DFT results

1. Co2CrAl (Fm-3m): r²SCAN density 7.19 g/cm³, cohesive energy 4.33 eV/atom, states at Fermi level 0.534 per eV per atom
2. hexagonal Ga4O7Ra (P6_3/m, No. 176): r²SCAN bulk modulus 149 GPa